Calculated properties

| Compound | Symmetry | System | Theory | Remark | Result |
|---|---|---|---|---|---|
| Mo3O7F2 | Ama2 | - | r²SCAN | - | incompressibility 185 GPa |
| Fe<sub>3</sub>Sb | Pmmn | - | r²SCAN | - | rigidity modulus 27 GPa; E-modulus 67 GPa |
| Fe3CoSi4 | P31 | (0001) surface | r²SCAN | - | E<sub>surf</sub> 2.2 J/m2 |
| trigonal barium disilicide | - | - | GGA-PBEsol | - | Allen–Dynes logarithmic average frequency 19.8 meV; λ<sub>L</sub> (clean limit) 58 nm; intrinsic coherence length ξ<sub>0</sub> 1993 nm; λ × mean-squared phonon energy 260 meV² |
| Li3Zr3TiNi4In3Pb | Cm | - | HSE | - | E<sub>form</sub> -0.4 eV/atom |
| Tl<sub>4</sub>TiSnO<sub>6</sub> | P2<sub>1</sub>/m | - | r2SCAN+U | - | theoretical electronic band gap 1.1 eV |
| BaSnSb<sub>2</sub> | I-42d | temperature: 300, bands: hse06, doping: 20 | r2SCAN's bands fitted to HSE06's (with spin-orbit coupling) | - | E<sub>g</sub> used (HSE06+SOC, < 0 for band overlap) -0.13 eV |
| Ga<sub>2</sub>Si<sub>2</sub>As<sub>2</sub>TeSe | P3m1 | carriers: holes | full matrix elements in PBEsol, on HSE06's bands | - | μ<sub>p</sub> (full-matrix-element calculation) 170 cm²/Vs |
| hafnium tungstate | P2<sub>1</sub>3 | - | r2SCAN+U | - | rigidity modulus 34 GPa; E-modulus 92 GPa |
| HgZn2SbI3 | Pmm2 | - | r2SCAN+rVV10 | - | lowest hole effective mass in any crystal direction 0.13 mₑ; highest hole effective mass in any crystal direction 42.56 mₑ; valence-band DOS effective mass 1.34 mₑ; vertical energy spacing from the valence band edge to the next band below 1.47 eV; smallest separation ΔE<sub>min</sub> to the next band for near-edge hole states 0.81 eV; depth of the highest opposite-spin valence state below the valence band maximum 0.00 eV |
| AgCuAl<sub>2</sub>Se<sub>4</sub> | I-42m | - | HSE | - | net spin moment 0.0 μB per atom |
| DyCu2Si2 | I4/mmm | - | r²SCAN | - | average volume per atom 15 Å3/atom |
| TlAl<sub>3</sub>As<sub>4</sub> | Pmn2<sub>1</sub> | - | r2SCAN+rVV10 | - | E<sub>form</sub> -0.4 eV/atom |
| Co7Ge | Fm-3m | (211) surface | r²SCAN | - | E<sub>surf</sub> 2.2 J/m2 |
| tetragonal BeZnSnGeP4 | I-4 | - | r²SCAN | - | ρ 4.07 g/cm3; formation energy ΔE<sub>cp</sub> relative to the most competing phases 14 meV/atom; E<sub>coh</sub> per atom 3.54 eV/atom |
| Zr<sub>4</sub>CN<sub>3</sub> | P6<sub>3</sub>/mmc | - | r²SCAN | - | phonon-limited resistivity along the most conductive direction at 300 K 14.68 uOhm cm; electrical resistivity anisotropy ratio (max/min) 3.04; r2SCAN electron-phonon resistivity at 77 K in the Ziman approximation 1.77 uOhm cm; phonon-limited (1/ρ)(dρ/dT) at T = 300 K from r2SCAN 0.456 % per K; r2SCAN Drude scattering time τ at 300 K 9.0 fs; unscreened plasma frequency ω<sub>p</sub> from the r²SCAN functional 4.52 eV |
| SrGa<sub>2</sub>TiN<sub>4</sub> | P3<sub>1</sub>21 | (11-22) facet | r²SCAN | may be polar | E<sub>surf</sub> 1.7 J/m2 |
| LiZrSe<sub>2</sub> | P6<sub>3</sub>/mmc | - | r²SCAN | - | maximum on-site magnetic moment 0.44 Bohr magnetons; magnetic polarization J 0.00 T; E(lowest non-FM order) − E(FM) -10 meV per magnetic atom |
| SiPS | Pbam | temperature: 300 | Boltzmann equation in PET-MAD, on a structure that the potential relaxed and DFT didn't | - | average lattice thermal conductivity at 300 K from the Boltzmann transport equation with a machine-learned potential 22.46 W/mK; largest eigenvalue of the κ<sub>l</sub> tensor at 300 K (MLIP + BTE) 39.70 W/mK; lowest directional lattice thermal conductivity at 300 K from the Boltzmann transport equation with a machine-learning interatomic potential 13.38 W/mK; κ<sub>L</sub> anisotropy (max/min) at 300 K from the phonon BTE with an ML potential 2.97; orientation-averaged phonon thermal conductivity at 300 K excluding phonon-isotope scattering (BTE with MLIP force constants) 22.86 W/mK; average fractional linewidth Γ/ω at T = 300 K from the phonon BTE with an ML potential 0.60 % |
| sulvanite-type copper vanadium telluride | P-43m | - | r2SCAN+rVV10 | - | average volume per atom 25 Å3/atom |
| chalcopyrite CdSiAs2 | I-42d | temperature: 300, grain: 50 | r²SCAN | - | r2SCAN-BTE phonon thermal conductivity at 300 K, maximised over all directions 7.97 W/mK; Tr(κ<sub>L</sub>)/3 of the isotopically pure material at 300 K (BTE, r2SCAN functional) 7.79 W/mK; fractional four-phonon contribution to the inverse lifetime of heat-carrying phonons at 300 K from Boltzmann transport theory at the r2SCAN level 13.6 %; cutoff MFP giving half of the total lattice thermal conductivity at 300 K by the BTE with the r2SCAN meta-GGA 248.3 nm; κ<sub>lat</sub> along the a axis at 300 K from the phonon Boltzmann equation in r2SCAN 7.97 W/mK; r2SCAN lattice thermal conductivity κ<sub>L</sub> in the b direction at 300 K from the phonon Boltzmann equation 7.97 W/mK |
| Rb<sub>2</sub>W<sub>3</sub>O<sub>9</sub>(SeO<sub>3</sub>) | P6<sub>3</sub> | - | r²SCAN | - | ρ 5.92 g/cm3; formation energy ΔE<sub>cp</sub> relative to the most competing phases -27 meV/atom; E<sub>coh</sub> per atom 5.58 eV/atom |
| TaVIr<sub>2</sub>Ge<sub>2</sub> | I-42d | - | r²SCAN | - | theoretical min. direct gap 0.88 eV |
| RbTlGa<sub>2</sub>Te<sub>3</sub> | C2/m | (131) facet | r2SCAN+rVV10 | - | E<sub>surf</sub> 0.3 J/m2 |